Simulation summary

Crystal	Symmetry	System	Functional	Volume [Å³/atom]
cubic HfFeCu4 intermetallic	F-43m	-	PBEsol	12.9
hexagonal zirconium sulfide Zr2S	P63/mmc	5 GPa	HSE12s	19.4